Simulation summary

At the HSE06-D3(BJ)//r2SCAN+rVV10 level, the reaction Mg(SCH3)2* → Mg vacancy + Mg(SCH3)2(g) at a top Mg atom (originally bonded to 5 F) on MgF2(110) (1.58 nm² cell) (remark: not checked against measurements; a state may be metastable) shows a desorption energy of the volatile etch product of 4.85 eV.

At the r2SCAN+rVV10 level, the reaction Zr(acac)2* + 2 F* → Zr vacancy + ZrF2(acac)2(g) at a top Zr atom (originally bonded to 6 F; already out on the surface, 6.4 Å from its lattice site) on fluorinated (1̄11)-oriented slab of monoclinic ZrO₂ with 18.0 × 10¹⁴ fluorine atoms per cm² (rebuilt surface geometry, in-plane cell area 1.33 nm²) (remark: not checked against measurements; the last uptake includes an O atom's return to its site; the surface has many rebuilt forms, and lower ones may exist; the surface is metastable, as it has a lower form) shows a desorption energy of the volatile etch product of 3.75 eV.

At the RPBE//r2SCAN+rVV10 level, the reaction Sn(SCH3)4* → Sn vacancy + Sn(SCH3)4(g) at a top Sn atom (originally bonded to 6 F) on (001)-oriented SnF₄ surface (1.65 nm² slab cell) (remark: not checked against measurements; a state may be metastable) shows a desorption energy of the volatile etch product of 0.91 eV.

According to r2SCAN+rVV10, the reaction Cu(PEt3)* + 2 Cl* → Cu vacancy + CuCl2(PEt3)(g) at a top Cu atom (originally bonded to 4 Cl) on (001)-oriented CuCl₂ surface (1.67 nm² slab cell) (remark: not checked against measurements; a lower magnetic state may exist; a state may be metastable) has a desorption energy of the volatile etch product of 2.49 eV.